- K2PbF4 in Pbam: r2SCAN gap slope with pressure 3.9 meV/GPa, theoretical gap slope with log volume -0.12 eV, theoretical least direct gap slope with log volume -0.60 eV, hydrostatic bulk modulus 30.1 GPa
- Li2CoSnO4 in P2/m: r2SCAN+U hole mass (along b) 0.77 m_e
- Ba2Ag3In4Sn in P-4m2: r2SCAN interband ε2 (0.5 eV) 78, interband ε2 (0.75 eV) 47, interband ε2 (1 eV) 23, interband ε2 (1.25 eV) 17, interband ε2 (1.5 eV) 19, interband ε2 (2 eV) 16
- LiEuCo4P4 in P4/mmm: r2SCAN nearest neighbours (Co–P) 2.18 Å, nearest neighbours (Li–P) 2.85 Å, nearest neighbours (Eu–P) 3.08 Å
- Sr4BiP2 in I-42d: r2SCAN+rVV10 states at Fermi level with spin-orbit coupling 0.66 per eV per atom
- LuOBr in P4/nmm: r2SCAN+rVV10 electron mass (in the ab plane) 0.40 m_e, electron mass (along c) 1.4 m_e
- Li2CoCl4 in P2/m: r2SCAN+U electron density of states mass 17 m_e, effective density of conduction states at 300 K 1.8e+21 per cm³, distance to the next conduction band of its spin 0.64 eV, hole mass 1.9 m_e, hole density of states mass 5.8 m_e, effective density of valence states at 300 K 3.5e+20 per cm³
- Ni6Zn5Ge in Cmmm: r2SCAN field gradient Vzz (Ge) 1.28 ×10²¹ V/m², field gradient's asymmetry (Ge) 0.94, quadrupole coupling size (Ge) 6.08 MHz, highest NQR line (Ge) 0.937 MHz